DFT results

r2SCAN run on antipolar Pbca-Hf₀.₅Zr₀.₅O₂ with 6.25% of the host cations replaced by cerium, polar-phase (111) in-plane lattice, ε_∥ = -2%, this phase in its lowest-energy epitaxial orientation, single quasirandom Hf₁₅Zr₁₅Ce₂O₆₄ supercell (remark: not checked against measurements) finished: computed bandgap energy (counting any defect levels) = 2.59 eV
HSE06 on r²SCAN+rVV10 geometries run on tetragonal Hf₀.₅Zr₀.₅O₂ in P42/nmc with Gd at 3.12% and Sc at 3.12% of the cation sites and O vacancies at 1.56% of the O sites for charge neutrality, unstressed, disorder represented by a single Hf₁₅Zr₁₅GdScO₆₃ quasirandom cell (remark: not checked against measurements; 4f levels left out) finished: computed bandgap energy (counting any defect levels) = 5.70 eV
HSE06 on r²SCAN+rVV10 geometries run on tellurium-alloyed rutile TiO₂ containing 1 Te in place of Ti per 8 formula units, stress-free, space group Cm (remark: not checked against measurements) finished: computed bandgap energy = 1.91 eV
LDA run on Ba-doped monoclinic Hf₀.₅Zr₀.₅O₂ (P21/c) with Ba on 3.12% of cation sites and charge-compensating vacancies on 1.56% of O sites, polar-phase (111) in-plane lattice, ε_∥ = +2%, this phase in its lowest-energy epitaxial orientation, single quasirandom Zr₁₆Hf₁₅BaO₆₃ supercell (remark: not checked against measurements) finished: computed bandgap energy (counting any defect levels) = 3.78 eV
r2SCAN run on CuInP₂S₆ monolayer (CuInP₂S₆-type), ε_xx = ε_yy = -1%, relaxed from a polar configuration, dipole along +z (remark: not checked against measurements) finished: computed bandgap energy = 2.14 eV
HSE06 on r²SCAN+rVV10 geometries run on La-doped polar orthorhombic ZrO₂ (Pca2₁) with La on 6.25% of cation sites, compensating vacancies on 1.56% of O sites, and the dopants filling adjacent cation planes normal to b in turn, Zr₃₀La₂O₆₃ simulation cell under stress-free conditions, homogeneous 180° switching with the roles of the ferroelectric and spacer layers reversed finished: computed bandgap energy (at the transition state) = 4.94 eV
DD-PBE0 on r²SCAN+rVV10 geometries run on perovskite SrTiO₃ with 1 Ti replaced by Hf in a supercell of 4 formula units, (001) epi layer, fully strained to LaNiO₃, sp. gr. P4 (remark: not checked against measurements; for one orientation of the dopants) finished: computed bandgap energy = 3.93 eV
PBEsol run on ZrO₂:La,Nb (6.25 and 6.25 cat%, respectively) in the monoclinic P21/c phase, polar-phase (001) in-plane lattice, ε_∥ = -2%, this phase in its lowest-energy epitaxial orientation, single quasirandom Zr₂₈La₂Nb₂O₆₄ supercell (remark: not checked against measurements) finished: computed bandgap energy (counting any defect levels) = 3.11 eV
HSE06 on r²SCAN+rVV10 geometries run on ZnO in the wurtzite structure, (0001) layer biaxially strained by +2% (remark: this method missed its lab check) finished: computed bandgap energy = 2.57 eV
HSE06 run on lanthanum and niobium co-doped tetragonal-phase HfO₂ (P42/nmc), at 6.25% and 6.25% of cation sites, respectively, unstressed, disorder represented by a single Hf₂₈La₂Nb₂O₆₄ quasirandom cell (remark: not checked against measurements; the tetragonal cell is distorted, and is tetragonal only on average) finished: computed bandgap energy (counting any defect levels) = 4.97 eV
HSE06 run on monoclinic (P21/c) Hf0.5Zr0.5O2 with Se on 3.12% of the anion sites, unstressed, disorder represented by a single Hf₁₆Zr₁₆O₆₂Se₂ quasirandom cell (remark: not checked against measurements) finished: computed bandgap energy (counting any defect levels) = 3.26 eV
HSE06 on r²SCAN+rVV10 geometries run on Ruddlesden-Popper Sr2TiO4 with 4 Ba for Sr in 4 formula units, lowest arrangement found, stress-free, space group P4/nmm (remark: not checked against measurements) finished: computed bandgap energy = 3.50 eV